First-principles data

[HSE06] Ba1 Ga1 O6 Sb1 Sr1 [F-43m]: calculated smallest direct gap = 2.62 eV, mass density = 6.75 g/cm³, decomposition energy ΔEd (compound minus competing phases) = 45 meV atom⁻¹